Calculated properties

Crystal, Symmetry, System, Theory, Result
monoclinic gadolinium pyrogermanate, #12, -, rigid-ion Morse (force field), modulus of rigidity (Hill average) 46.75 GPa; Young's modulus E in the Hill approximation 122.2 GPa; ν_VRH 0.307; polycrystalline longitudinal sound velocity 5.348 km/s; isotropic aggregate VS 2.823 km/s; θD from the mean sound velocity 383.4 K
YPd5Te, P4/mmm, "neutral Y interstitial, 28-atom cell", HSE06, average DOS within approximately ±0.4 eV of the Fermi level 0.253 states/eV per atom
tetragonal MnAu2Ag, #119, -, TASK, magnetic moment per atom 1.15 μB/atom
Na2PdH4, I4/mmm, "(101) surface, 12.3 Å film", HISS, calculated electronic band gap 4.26 eV